Crystal, System, Theory, Remark, Lower end of the Pt–Pt bond-length range [angstrom], Largest bond length d(Pt–Pt) [angstrom], Pt(surface)-Ti(adsorbate) bond distance [angstrom]
Pt(111) (clean surface), "surface Pt atom (bonded to 9 Pt, and to Ti of the adsorbate; 0.1 Å above the adsorbate-free surface's top heavy atom) beside the adsorbed product of the step TiCl4 → TiCl3* + Cl*, 0.94 nm⁻² coverage", r2SCAN+rVV10, the program warned about the relaxation's electronic state; the product may have lower forms, 2.71, 2.85, 2.37